Computed values

B at a substitutional site paired with Si at a substitutional site in diamond-cubic germanium [Fd3̄m] (at the measured lattice, charge -1, C3v symmetry, local vibrational mode: the highest of 4, mainly a stretch of Si-B) was studied in DFT (r2SCAN), where its kinetic energy distribution (KED) fraction for the B atom in the defect equals 0.82, its kinetic energy distribution (KED) fraction for the Si atom in the defect equals 0.16 and its angle between ⟨111⟩ and the displacement of the defect B atom equals 0 deg.